Simulation summary

[r²SCAN] Ti6Fe5Pt (Cmmm): magnetic moment = 0.22 μB/atom
[r²SCAN] CsMn5S8 (P1): magnetic moment = 0.29 μB/atom
[r²SCAN] Ca2ScMn6Si6 (I4/mmm): magnetic moment = 0.00 μB/atom
[r²SCAN] Hf4Mn3Rh (P2/m): magnetic moment = 0.00 μB/atom
[r²SCAN] Sc3Pt (Cmcm): magnetic moment = 0.35 μB/atom
[r2SCAN+U] FeIn2AlO6 (R3): magnetic moment = 0.00 μB/atom
[r2SCAN+U] MnP2O7 (P2_1/c): magnetic moment = 0.00 μB/atom
[r2SCAN+rVV10] CeSb3S6 (P21/m): magnetic moment = 0.10 μB/atom
[r²SCAN] U2Ni3PtSi4 (P-4m2): magnetic moment = 0.00 μB/atom
[r²SCAN] CaReF6 (R-3): magnetic moment = 0.00 μB/atom
[r²SCAN] PuTcPH2 (Cmcm): magnetic moment = 0.96 μB/atom
[r²SCAN] Ti3VIr2 (P-3m1): magnetic moment = 0.16 μB/atom
[r2SCAN+U] Cs2V5O13 (I4mm): magnetic moment = 0.00 μB/atom
[r2SCAN+U] inverse spinel cobalt orthotitanate (Imma): magnetic moment = 0.00 μB/atom
[r²SCAN] Gd2YIrAu2In3 (Amm2): magnetic moment = 0.00 μB/atom
[r2SCAN+U+rVV10] Na2TlMnI6 (R3): magnetic moment = 0.40 μB/atom